First-principles data

bond-breaking step N2O* → N2* + oxygen adatom on ruthenium (0001) with a preadsorbed CO density of 9.8 nm⁻², surface cell area 1.02 nm² by rev-vdW-DF2 → N-O bond length in the transition state (breaking bond) 1.59 Å, transition-state imaginary-mode wavenumber with immobile slab atoms, sign dropped 581 cm⁻¹, net charge on the adsorbate at the saddle point (Bader partitioning) -0.83 e, change in forward activation energy on including zero-point energy -0.11 eV
surface reaction N2O(ads) → N2(ads) + O(ads) on Cp-covered Ir(111) (1.9 Cp nm⁻²), surface cell area 1.61 nm² by rev-vdW-DF2 (remark: the layer has a lower arrangement that the search missed; counts from the reactant's rearranged layer; the top may be too high, as its layer is in a higher form than the reactant's) → N-O bond length in the transition state (breaking bond) 1.53 Å, transition-state imaginary-mode wavenumber with immobile slab atoms, sign dropped 418 cm⁻¹, net charge on the adsorbate at the saddle point (Bader partitioning) -0.86 e, change in forward activation energy on including zero-point energy -0.03 eV